Task: estimate the r²SCAN-D4//ωB97X-D3(BJ) result for the gas-phase dissociative ionization e⁻ + Si(OMe)3(dmae) → Si(OMe)3 + dmae⁺ (rearranged) + 2 e⁻ (dmae: 2-dimethylaminoethoxo) (remark: not checked against measurements).
Answer: minimum energy thermochemically required for the reaction at 0 K 9.85 eV

Task: estimate the HSE06 result for aluminum-site copper (Cu(Al)) in rhombohedral LaAlO3 (spin magnetic moments of 1 and 0 μB in charge states -1 and -2, respectively) (remark: such barriers missed their lab check, and real ones can be far lower).
Answer: electron capture barrier Eb (classical, CCD, initial charge state q = -1) 0.00 eV, Marcus barrier for electron capture in charge state -1 0.00 eV and Marcus barrier height for hole trapping at the defect with charge -2 2.01 eV

Q: What does G0W0@ωB97X-D3(BJ)//ωB97X-D3(BJ) give for gaseous NiCl2(PH3) (name: dichloro(phosphine)nickel) (remark: not checked against measurements)?
A: The binding energy of occupied level 7 counted down from the HOMO, degenerate levels counted once is 11.4 eV, the binding energy of occupied level 8 counted down from the HOMO, degenerate levels counted once is 11.4 eV, the binding energy of occupied level 9 counted down from the HOMO, degenerate levels counted once is 11.6 eV, the binding energy of occupied level 10 counted down from the HOMO, degenerate levels counted once is 11.7 eV, the binding energy of occupied level 11 counted down from the HOMO, degenerate levels counted once is 12.0 eV and the binding energy of occupied level 12 counted down from the HOMO, degenerate levels counted once is 12.7 eV.

Task: estimate the r²SCAN+rVV10 result for a surface Ti atom (bonded to 5 N, and to O of the adsorbate; 0.1 Å below the adsorbate-free surface's top heavy atom; one of 4 alike) beside the adsorbed product of the step CCTBA → CO* + C11H10Co2O5* (CCTBA dissociates at its Co-C bond) on bare TiN(100) (coverage 0.86 per nm²) (remark: the product may have lower forms).
Answer: Ti-N bond length (min) 2.08 angstrom, longest Ti–N bond length 2.14 angstrom and Ti–O bond length to the adsorbate 2.08 angstrom

Task: estimate the DD-RSH-CAM result for silver in an interstitial position (Ag(i)) in FeSi-type RuSi [#198].
Answer: nearest-neighbour Ag–Si distance, charge state 0 2.19 angstrom and nearest-neighbour Ag–Si distance, charge state -1 2.19 angstrom

Q: What does rev-vdW-DF2 give for an ordered monolayer of the sulfonic acid C8H18O3S (R-SO3H → RSO3* + ½ H2, R = octyl) on (111) face of bare nickel (3.21 × 10¹⁴ molecules/cm², 1 per cell)?
A: The number of gauche defects in the chains is 0 per cell, the avg. no. of bonds to substrate is 2 per molecule and the average adsorbate–substrate bond length d(O–Ni) is 1.96 angstrom.

Task: estimate the HSE06 ΔSCF on r²SCAN geometries result for a hydroxyl's O at an O vacancy holding two H (charge +2) in amorphous indium gallium oxide with an atomic In:Ga ratio of 1:5 (remark: a learned potential made the glass; without the cell's charged background, about 0.2 eV higher per unit of positive charge; some sites include a lasting rearrangement of the glass).
Answer: mean shift in O 1s core-electron binding energy (ΔCEBE) across 9 sites, measured from the oxygen average in the defect-free film 1.49 eV, O 1s chemical shift with respect to the average O 1s binding energy in the defect-free film, lowest of 9 sites 0.77 eV and highest O 1s core-level shift among 9 sites, relative to the mean O 1s binding energy of the defect-free film 2.07 eV

Task: estimate the transition-state theory on r²SCAN+rVV10 result for a sulfur adatom on copper (110) (remark: this method missed its lab check on barriers).
Answer: adatom hop rate per path along the easy diffusion direction at 25 °C 400000 s⁻¹, adatom hop rate per path along the easy diffusion direction at 100 °C 9.7e+06 s⁻¹, adatom hop rate per path along the easy diffusion direction at 250 °C 3.6e+08 s⁻¹ and adatom hop rate per path along the easy diffusion direction at 400 °C 2.7e+09 s⁻¹

Q: What does ωB97M-V/SMD//B3LYP-D4 give for B–N bond rupture of B(NH2)(OH)–NHB(NH2)2, a boron nitride cluster model, by water-solvated HF with H3O⁺ (extra explicit H2O: 3, etchant: 1 mol/L, preassociated, mechanism: associative) (remark: this method missed its lab check; probably overstates the barrier, as another protonated group would leave first; rough, as its top isn't a saddle)?
A: The ΔE‡_elec(gas) contribution to ΔG‡ (25 °C) is 55.3 kJ/mol, the thermal contribution to the activation enthalpy (excluding zero-point energy) at 25 °C is -2.0 kJ/mol and the entropy correction (-TΔS) to the Gibbs activation energy at 25 °C is 4.6 kJ/mol.

Q: What does r2SCAN give for a pair made of silicon-site magnesium and silicon on the nitrogen site (Mg(Si)–Si(N)) in β-Si3N4 (charge +3, on the N site with 3 Si at 1.73 to 1.74 Å, atom: Si with 3 N at 1.71 to 1.76 Å, 1.7 Å from the defect) (remark: the vacancy's electrons may be shared out unevenly)?
A: The ground-state Bader charge of Si is 2.27 e and the Δq_Bader(Si) relative to the pristine bulk is -0.81 e.

Task: estimate the r²SCAN on r²SCAN+rVV10 geometries result for an N atom (in C8H20N2OTa; bonded to 2 C and Ta) of the adsorbed product of the step O-Ta(NtBu)(NEt2)2* + H2O → O-Ta(NtBu)(NEt2)(OH)* + HNEt2 (earlier: Ta(NtBu)(NEt2)3 binds at O-H and loses NEt2 as HNEt2) on hydroxylated hexagonal La2O3(0001), with 10.0 OH per nm² (coverage 0.83 per nm²) (remark: one of several forms of this termination; the surface is metastable, as it has a lower form; the product may have lower forms).
Answer: Bader charge on N in the ground state -1.27 e

Task: estimate the PBE0-D3(BJ) on r²SCAN+rVV10 geometries result for the reaction Si-C + H2S → Si-SH + H-C of one molecule with one Si-C bond in H-free amorphous silicon oxycarbide with 9 at.% C (Si42C10O64 model) (cleavage of one 2.05 Å bond chosen for a low-lying transition state, between an attacked Si bonded to 2 O and 2 C and a leaving C bonded to 4 Si at 100°, 101° and 113° to the cleaved bond) (remark: the glass is a bond-switching model).
Answer: computed Eg (Γ point, unreacted cell without the molecule) 6.71 eV, computed supercell band gap at Γ with the unreacted molecule nearby 5.54 eV, computed zone-center band gap of the transition-state supercell 4.73 eV and computed Γ-point electronic gap of the cell in the reaction's final state 5.80 eV

Task: estimate the HSE06 result for magnesium-site iron (Fe(Mg)) in rock-salt MgO (charge 0, spin 2, about C2h symmetry, nucleus: O with 5 Mg at 2.10 to 2.12 Å and 1 Fe at 2.12 Å, 2.12 Å from the atom with the most spin, mean of 2 alike).
Answer: ¹⁷O Fermi contact term -9.73 MHz, ¹⁷O anisotropic hfi parameter (A∥ − a)/2 -1.69 MHz, quadrupolar coupling constant χ of oxygen-17 -0.79 MHz, quadrupolar asymmetry parameter ηQ 0.25, Voronoi spin population of the atom 0.058 electrons and PAW-sphere s spin population of the atom 0.005 electrons

Task: estimate the LC-ωPBE-D3(BJ)/SMD//B3LYP-D4 result for the aqueous cleavage of the Ge-Ge bond of Ge(GeH3)(OH)2-GeH3 (a cluster model of germanium) by HF2⁻ (2 further explicit waters, etchant at 1 mol/L, direct path with no adduct) (remark: this method missed its lab check; the change with temperature is unreliable; ωB97M-V's barriers for Ge and SiGe are far above those from measured etch rates).
Answer: log10 of the Eyring rate constant per bond (s⁻¹) at 80 °C and 1 M etchant -8.7

Task: estimate the rev-vdW-DF2 result for cyclo[CH2CH2CHCHCH] adsorbed on Al-terminated D023-ZrAl3(110).
Answer: nearest surface Al distance from adsorbate C 2.11 angstrom and max. C-C bond length (adsorbate) 1.56 angstrom

Task: estimate the PBEsol on HSE06 geometries result for a pair made of a gallium substitutional and a sulfur substitutional (Ga(Si)–S(Si)) in Si-I (charge 0, spin 1/2, about C3v symmetry, nucleus: Si with 4 Si at 2.36 to 2.37 Å, 5.88 Å from the atom with the most spin, mean of 6 alike) (remark: probably depends on the cell's size; the isotropic part lacks core polarization).
Answer: isotropic hyperfine constant a(²⁹Si) -19.5 MHz and anisotropic ²⁹Si hyperfine constant b (A∥ = a + 2b) -0.43 MHz

Task: estimate the RPBE//r²SCAN+rVV10 result for the reaction Mg-O-H* + SiH3(NiPr2) → Mg-O-SiH3* + HNiPr2 (next cycle's ligand exchange; following O-H* + MgCp2 → O-Mg(C5H5)* + CpH and then O-Mg(C5H5)* + H2O → O-Mg(OH)* + CpH; the grafted Mg is bonded to two O and one OH of the surface) on α-cristobalite SiO2(101) with 4.9 single silanols per nm² (1.63 nm² cell) (remark: not checked against measurements; the by-product is still bonded; the reference surface relaxed to a lower form; the starting fragment isn't quite the equation's; the surface rearranged as it relaxed).
Answer: reaction energy ΔEr before product desorption, referenced to the separated reactants 0.35 eV and energy cost of releasing the product molecule from the surface into the gas phase -0.95 eV

Q: What does binary-encounter-Bethe (BEB) theory on Hartree-Fock orbitals with an ωB97M-V threshold give for gaseous Sc(OAc)3 (name: tris(acetato)scandium) (remark: not checked against measurements)?
A: The 100 eV total electron ionisation (EI) cross-section is 23.0 Å², the 200 eV total electron ionisation (EI) cross-section is 19.6 Å², the 500 eV total electron ionisation (EI) cross-section is 12.2 Å² and the 1000 eV total electron ionisation (EI) cross-section is 7.54 Å².

Task: estimate the DD-r²SCAN result for a pair made of oxygen-site fluorine and oxygen-site fluorine (F(O)–F(O)) in sinoite (Si2N2O) (ground-state configuration in each charge state) (remark: the pair may not be bound; not checked against measurements).
Answer: P_min (q = +2, EF at VBM), lowest principal value of the elastic dipole tensor Pij (P > 0 for expansion) -10.8 eV, intermediate principal value of the elastic dipole tensor (positive = expansive) for charge state +2, Fermi level at the VBM -0.9 eV and P1 in the +2 charge state for EF = Ev (elastic dipole principal values ordered P1 ≥ P2 ≥ P3, positive for dilatation of the crystal) 2.8 eV

Q: What does r2SCAN give for a pair made of a tin substitutional and the carbon self-interstitial (Sn(C)–C(i)) in diamond (C) (charge -1, Cs symmetry, atom: the defect's C, with 3 C as neighbours) (remark: the defect has a further local mode, which wasn't calculated)?
A: The largest wavenumber from the one-atom partial Hessian (rest of the lattice frozen) is 1484 cm-1, the single-atom vibrational frequency along the axis of intermediate stiffness with all other atoms frozen is 1316 cm-1 and the lowest principal Einstein frequency of the atom with the rest of the lattice held fixed is 574 cm-1.

Task: estimate the LAK on r²SCAN geometries result for an O atom (bonded to 3 Ga; 3.02 Å from the defect) at interstitial H (charge -1; as a hydroxyl; nearest metals Ga at 2.3 Å, Zn at 2.6 Å, Ga at 2.6 Å, In at 2.8 Å and Zn at 2.9 Å) in amorphous In-Ga-Zn oxide (In:Ga:Zn = 1:4:1) (remark: such values missed their lab check; a learned potential made the glass; metals trap two of the electrons, and in HSE06 such forms are almost never as stable as charge +1; includes a lasting rearrangement of the glass).
Answer: electric quadrupole coupling constant C_Q of the O-17 nucleus 5.35 MHz

Q: What does r²SCAN on HSE06 geometries give for Hf on In's site next to Mg on In's site in bixbyite In2O3 [Ia-3] (charge +1, spin 1/2, on the In site with 6 O at a mean 2.18 Å and the In site with 6 O at a mean 2.19 Å, about C1 symmetry, nucleus: In with 6 O at 2.12 to 2.32 Å, 4.82 Å from the atom with the most spin)?
A: The indium-115 quadrupole coupling constant eQV_zz/h is -89.3 MHz and the Voronoi spin population of the atom is 0.000 electrons.

Q: What does CCSD(T)//ωB97X-D3(BJ) give for the gas-phase dissociation Sb(OEt)3 → Sb(OEt)2 + OEt (remark: not checked against measurements; a structure keeps a stray imaginary mode)?
A: The bond dissociation energy at 0 K is 3.40 eV.

Task: estimate the r2SCAN result for gallium-site palladium (Pd(Ga)) in ZB GaAs (spin magnetic moments of 3 and 2 μB in charge states 0 and -1, respectively) (remark: the spin is unsure).
Answer: ΔQ (0/-1) 2.55 amu^½ Å and largest single-atom relaxation between charge states 0 and -1 0.09 angstrom

Q: What does DD-PBE0 give for chlorine substituting for oxygen in amorphous indium zinc oxide with In:Zn = 2:1 (O site, first-shell In at 2.05, 2.10, 2.20 and 2.34 Å in the undefected cell) (remark: a learned potential made the glass; not checked against measurements; one site in one model)?
A: The Fermi level, counted upwards from the conduction band minimum, at which the ion takes two electrons and parts into a neutral O vacancy and a distant ion (charge +1) is 0.48 eV.

Q: What does r²SCAN+rVV10 give for an isolated SnO2(001) slab of 10 cation planes built from the α-PbO2-like Pbcn phase (indices based on a 4.7 × 5.7 × 5.2 Å unit cell, bare surfaces) (remark: the same calculation in HSE06 missed its lab check; the k-mesh can miss a band edge)?
A: The ionization energy (IE) from the bulk VBM to the mean vacuum level of the two faces is 8.27 eV.

Task: estimate the binary-encounter-Bethe (BEB) theory on G0W0 levels//ωB97X-D3(BJ) result for gaseous Zr(tBu)Cl3 (name: (tert-butyl)trichlorozirconium) (remark: not checked against measurements).
Answer: 10 eV total electron ionisation (EI) cross-section 0.129 Å², 12 eV total electron ionisation (EI) cross-section 0.481 Å², 15 eV total electron ionisation (EI) cross-section 3.60 Å², 20 eV total electron ionisation (EI) cross-section 9.96 Å², 30 eV total electron ionisation (EI) cross-section 18.5 Å² and 50 eV total electron ionisation (EI) cross-section 25.1 Å²

Q: What does r2SCAN give for a Ga atom (bonded to 5 O; 3.17 Å from the defect) at interstitial H (charge -1; as H on metal; nearest metals Ga at 1.5 Å, Zn at 2.2 Å, Ga at 2.7 Å, Ga at 3.2 Å and Zn at 3.7 Å) in amorphous gallium zinc oxide with an atomic Ga:Zn ratio of 2:1 (remark: not checked against measurements; a learned potential made the glass; usually not the lowest form at this charge; without the cell's charged background, about 0.2 eV higher per unit of positive charge; with the core hole its sign may differ)?
A: The Ga 1s BE shift (initial state only) vs. mean Ga BE of the defect-free film is -0.24 eV and the Ga 1s BE shift (initial state only, same atom, defective minus pristine) is -0.09 eV.

Task: estimate the r²SCAN+rVV10 result for the etch step (*F)2GaF2 → the surface without it + GaF3(g) (GaF3 leaving; once the site has reacted with 3 F2) on GaSb(110) at zero adsorbate coverage (in-plane supercell area: 1.58 nm2) (remark: other bonds change too; the saddle covers only part of the step).
Answer: ΔZPE‡ -0.01 eV

Q: What does TASK on r²SCAN geometries give for the F-43m phase of SiGe with Zn-for-Ge substitution at 6.25% of the Ge positions (doping level 1.5×10²¹ cm⁻³) (ordered alloy, periodically repeated neutral dopants, lattice constants fixed at the undoped r2SCAN values, no SOC) (remark: the same calculation in HSE06 missed its lab check)?
A: The computed hole-induced band gap change in the pristine host (jellium model, equal carrier density) is 0.070 eV, the optical mass of the pristine host at the same hole density with compensating jellium is 0.367 m₀ and the bare plasma frequency ωp of the pristine host at equal hole density in a uniform neutralising background is 3.32 eV.

Task: estimate the PBEsol on HSE06 geometries result for aluminum-site calcium (Ca(Al)) in α-Al2O3 [#167] (charge +1, spin 1, about C1 symmetry, nucleus: Al with 6 O at 1.85 to 1.97 Å, 1.87 Å from the atom with the most spin) (remark: the isotropic part lacks core polarization).
Answer: a_iso(²⁷Al) -4.96 MHz and ²⁷Al anisotropic hyperfine constant b (A∥ = a + 2b) 0.28 MHz

Task: estimate the HSE06 on r²SCAN geometries result for an In atom (bonded to 6 O; 3.24 Å from the defect) at an O vacancy (charge +2; the missing O was bonded to 1 In and 3 Zn; nearest metals Zn at 2.3 Å, In at 2.3 Å, Zn at 2.6 Å, Zn at 2.7 Å and Zn at 2.7 Å) in amorphous In-Zn oxide (In:Zn = 1:3) (remark: such values missed their lab check, which had only other elements; a learned potential made the glass; the sign means little, as η is near 1).
Answer: ¹¹⁵In nuclear quadrupole coupling constant (C_Q) 195 MHz